θ-aluminium oxide, Ga-on-Al substitution paired with an O vacancy, charge +1, spin 1/2, on the Al site with 4 O at a mean 1.77 Å and the O site with 3 Al at a mean 1.83 Å, about Cs symmetry, nucleus: Al with 5 O at 1.83 to 1.96 Å, 3.36 Å from the atom with the most spin, mean of 2 alike; r2SCAN on HSE06 geometries (remark: this charge is never the stable one; the isotropic part lacks core polarization); isotropic hyperfine parameter a for ²⁷Al: 16.5 MHz; b(²⁷Al) = (A_∥ − A_iso)/2: 3.35 MHz
wurtzite aluminum nitride, Zr-on-Al substitution paired with interstitial N, charge +1, spin 1/2, about C1 symmetry, nucleus: Al with 4 N at 1.86 to 1.91 Å, 2.42 Å from the atom with the most spin; PBEsol on HSE06 geometries (remark: the isotropic part lacks core polarization); isotropic hyperfine parameter a for ²⁷Al: 41.6 MHz; b(²⁷Al) = (A_∥ − A_iso)/2: 5.59 MHz